compound, space group, theory, result
MoNi9Sn2, P4/mmm, r2SCAN, bandgap calculated with spin–orbit coupling (SOC) 0.00 eV
MgPtAl4, Cmcm, r2SCAN, L* value 87; CIE a* -2; b* coordinate in CIELAB colour space 1; colour coordinate C* (CIELAB) 2
Ag8GeTe6, P1, r²SCAN+rVV10, average Bader volume per Ag atom 20.9 Å3; average Bader volume per Ge atom 18.9 Å3; average Bader volume per Te atom 32.9 Å3
RbLi2AcBr6, R-3, r²SCAN+rVV10 shifted to the HSE06 gap, ordinary refractive index at 589 nm 1.73; RI at 589 nm (along c) 1.70